First-principles data

Q: What does r²SCAN+SOC give for the (100) surface of Pb3S2Se (Immm) (8.4 Å film)?
A: The theoretical VBM–CBM gap is 1.11 eV.

Task: estimate the PBEsol+D3(BJ) result for LiSeAsS (Pm).
Answer: theoretical largest gap near EF 0.409 eV and theoretical HOMO-LUMO gap 0.409 eV

Task: estimate the r2SCAN result for a neutral Ge vacancy (4-fold site) in Ba2AuIn4Ge3 (P-4m2) (30-atom cell).
Answer: average outward displacement of the defect's nearest neighbors -0.106 Å and maximum change in position of a host atom 0.113 Å

Q: What does r2SCAN give for vanadium at the silver position in AgInSe2 (silver indium selenide) (R-3m) (1 in 7)?
A: The cell parameter a is 3.970 Å, the c is 19.70 Å, the mean dopant-site bond length (CN = 6) is 2.725 Å and the relative change in volume per atom is -0.684 %.

Task: estimate the r2SCAN result for ordered PdIn0.5Al0.5 (P4/mmm).
Answer: density of states within about 0.2 eV of the Fermi energy 0.314 states/eV per atom

Q: What does PET-OMat-S+D3(BJ) (machine-learned potential) give for Sr2SeBr2 (R-3m)?
A: The GH is 11.49 GPa, the aggregate Young's modulus Y (VRH) is 29.08 GPa, the second-order elastic constant C11 is 48.83 GPa, the second-order elastic constant C12 is 13.51 GPa, the second-order elastic constant C13 is 12.60 GPa and the second-order elastic constant C33 is 22.95 GPa.

Q: What does PBEsol give for the (110) surface of In2AlP3 (Cmc21) (8.0 Å film)?
A: The EA is 3.78 eV.

Q: What does r²SCAN+rVV10 give for Sn8Co4Rh4Sr3Ba (I4mm)?
A: The E_f is -0.38 eV per atom.